Simulation summary

HfZrSnSe6, isolated sheet
functional: HSEsol
computed minimum direct energy gap: 1.216 eV

HfZr2Nb2N5 (R3m), -1.6% biaxial strain in the (0001) plane
functional: revTPSS
DOS near E_F (about ±0.2 eV): 0.335 states/eV per atom